First-principles data

At the r²SCAN level, the (1-10) surface of Ba13Nb14O42 (P-1) shows a specific surface energy of 1.27 J/m².
At the r²SCAN level, the Ti$_8$O$_{13}$ (21-34) surface (R-3) shows a specific surface energy of 0.87 J/m².
According to r²SCAN, the C11b Ti$_2$Pd (110) surface has a specific surface energy of 2.12 J/m².
At the r²SCAN level, the WSi (100) surface (P2$_1$3) shows a specific surface energy of 2.50 J/m².
At the r²SCAN level, the CaNbO$_4$ (110) surface (P-1) shows a specific surface energy of 0.63 J/m².
According to r²SCAN, the ZnBeSi$_2$N$_4$ (012) surface (Pc) has a specific surface energy of 2.29 J/m².
At the r²SCAN level, the KAsF$_6$ (11-20) surface (R-3) shows a specific surface energy of 0.12 J/m².
According to r²SCAN, the Mo$_2$CoB$_2$ (112) surface (Immm) (NM calculation) has a specific surface energy of 3.18 J/m².
At the r2SCAN+rVV10 level, the (110) surface of Ag2Ga2TeS3 (C2) shows a specific surface energy of 0.52 J/m².
According to r²SCAN, the (112) surface of LaZrTa3O11 (C2) has a specific surface energy of 1.32 J/m².
According to r²SCAN, the ZrTiZnN (010) surface (Cmcm) has a specific surface energy of 1.73 J/m².
According to r²SCAN, the Ba$_2$LaFe$_3$O$_9$ (101) surface (P4/mmm) has a specific surface energy of 1.14 J/m².
According to r²SCAN, the (331) surface of ScCoNiSn (F-43m) has a specific surface energy of 1.73 J/m².
According to r²SCAN, the Ca$_2$NbO$_4$ (121) surface (Pbam) (remark: may be polar) has a specific surface energy of 1.02 J/m².
According to r²SCAN, a (121)-oriented surface of cementite (Fe$_3$C) has a specific surface energy of 2.19 J/m².
At the r²SCAN level, the YNi$_4$Ga$_6$ (10-10) surface (P-6m2) (NM calculation) shows a specific surface energy of 1.41 J/m².
At the r²SCAN level, the delafossite AgInO$_2$ (01-15) surface shows a specific surface energy of 1.01 J/m².
At the r²SCAN level, the TaRu$_3$ (10-12) surface (P-6m2) shows a specific surface energy of 2.68 J/m².
At the r²SCAN level, the La$_3$Pd$_4$Zn$_4$ (001) surface (Immm) shows a specific surface energy of 1.08 J/m².
At the r2SCAN+rVV10 level, the (111) surface of SnI2Cl2 (C2/c) shows a specific surface energy of 0.10 J/m².
According to r2SCAN+rVV10, the Ho$_2$PdO$_4$ (310) surface (Cmce) has a specific surface energy of 1.83 J/m².
According to r²SCAN, the ThRu$_2$ (100) surface (Fd-3m) has a specific surface energy of 1.91 J/m².
According to r²SCAN, the BaGa$_2$GeSe$_6$ (110) surface (P1) has a specific surface energy of 0.39 J/m².
According to r²SCAN, the (332) surface of Ni2B (I4/mcm) (no spin) has a specific surface energy of 2.54 J/m².
According to r²SCAN, the Sc$_2$Ni$_2$Sn (111) surface (P4/mbm) (NM calculation) has a specific surface energy of 1.45 J/m².
At the r²SCAN level, the Eu$_3$Pd$_3$ZnAs$_4$ (111) surface (Pmmm) shows a specific surface energy of 0.77 J/m².
At the r²SCAN level, the RbCuO$_2$ (100) surface (Cmcm) shows a specific surface energy of 0.27 J/m².
According to r²SCAN, the L12 Fe$_3$Ga (221) surface (Pm-3m) has a specific surface energy of 2.20 J/m².
According to r²SCAN, the (110) surface of Mn4Fe2Ga3 (I4/mmm) has a specific surface energy of 1.30 J/m².
At the r²SCAN level, the ZnTa$_2$N$_4$ (100) surface (Fd-3m) (terminated at a different atomic plane) (remark: may be polar) shows a specific surface energy of 1.62 J/m².
According to r²SCAN, the Ca$_2$Pt$_2$Ge (111) surface (Fdd2) has a specific surface energy of 0.99 J/m².
According to r²SCAN, the TiOsGe (231) surface (Ima2) has a specific surface energy of 1.92 J/m².